Calculations on a surface W atom (bonded to 10 W, and to F of the adsorbate; 0.1 Å above the adsorbate-free surface's top heavy atom; one of 4 alike) beside reacted CF3 (split into CF (on W) and 2 × F (on W)) on bare W(110) surface (coverage = 0.88/nm2) with r2SCAN on r2SCAN+rVV10 geometries (remark: other products may be lower) yield a Bader charge on W in the ground state of 0.23 e, a QTAIM charge of W in the presence of the core hole, including the hole's charge of -0.32 e and an initial-state W 4f7/2 CLS range over like atoms (max − min) of 0.15 eV.
With r2SCAN on r2SCAN+rVV10 geometries, we obtain for a W atom (in C10H24N3W; bonded to 3 N, and to 2 O of the surface) of the adsorbed product of the step O-H* + W(NtBu)2(NMe2)2 → O-W(NtBu)2(NMe2)* + HNMe2 on OH-terminated m-HfO2(-111) (terminal OH: 2.3 nm⁻², bridging OH: 2.3 nm⁻²) (coverage = 0.76/nm2) (remark: the product may have lower forms) a Bader charge on W in the ground state of 2.55 e, a QTAIM charge of W in the presence of the core hole, including the hole's charge of 2.29 e and an adsorbate's uptake of Bader electrons in response to core ionisation (overstates the charge transfer) of 0.38.
Calculations on a defect pair of substitutional molybdenum on the tungsten site and a vacancy on the sulfur sublattice (Mo_W–V_S) in 2H-WS2 in P6_3/mmc (2H polytype, at the measured lattice, charge 0, atom: W with 5 S at 2.36 to 2.40 Å and 1 Mo at 3.03 Å, 2.4 Å from the defect) with DFT (r2SCAN) yield a ground-state Bader charge of W of 1.15 e and a shift in the QTAIM atomic charge of W from its value in the defect-free crystal of -0.21 e.